Simulation summary

[PBEsol] CrTa2CN2 [P-6m2], at the lattice parameters of Ta2WCN2 (remark: doubtful): ρ × λ parallel to the c axis = 69.61 10⁻¹⁶ Ω m²
[vdW-DF-cx] 1T-palladium ditelluride: ρ × λ parallel to the c axis = 13.40 10⁻¹⁶ Ω m²
[r²SCAN] α-titanium: ρ × λ parallel to the c axis = 10.59 10⁻¹⁶ Ω m²
[PBE] hcp Y [P63/mmc]: ρ × λ parallel to the c axis = 6.337 10⁻¹⁶ Ω m²
[PBEsol] Cu2KSe2 [I4/mmm]: ρ × λ parallel to the c axis = 95.87 10⁻¹⁶ Ω m²
[optB88-vdW] 1T-nickel ditelluride [P-3m1] (remark: doubtful): ρ × λ parallel to the c axis = 13.29 10⁻¹⁶ Ω m²
[PBEsol] TiZr2N3 [I4/mmm]: ρ × λ parallel to the c axis = 10.53 10⁻¹⁶ Ω m²
[PBEsol] Nb2TaC3 [P-3m1]: ρ × λ parallel to the c axis = 7.927 10⁻¹⁶ Ω m²
[PBE] PtRuZrSi2 [I-4m2]: ρ × λ parallel to the c axis = 9.550 10⁻¹⁶ Ω m²
[PBEsol] CdRhGe3 [I4mm]: ρ × λ parallel to the c axis = 29.46 10⁻¹⁶ Ω m²
[PBE] Ag2YP2 [I4/mmm]: ρ × λ parallel to the c axis = 8.140 10⁻¹⁶ Ω m²
[PBEsol] W3Nb2 [I4/mmm], on the lattice of W3Mo2: ρ × λ parallel to the c axis = 8.462 10⁻¹⁶ Ω m²
[rev-vdW-DF2] ZrMoSe4 [P-6m2], on the lattice of ZrMoS4: ρ × λ parallel to the c axis = 347.5 10⁻¹⁶ Ω m²
[RPBE] nickel, ferromagnetic (001) planes stacked antiferromagnetically: ρ × λ parallel to the c axis = 3.658 10⁻¹⁶ Ω m², ΔE relative to the ferromagnetic (FM) start = 62.60 meV per Ni atom
[PBE] Sc2BC2 [I4/mmm]: ρ × λ parallel to the c axis = 10.33 10⁻¹⁶ Ω m²
[PBEsol] LuAu2B2C [I4/mmm]: ρ × λ parallel to the c axis = 19.18 10⁻¹⁶ Ω m²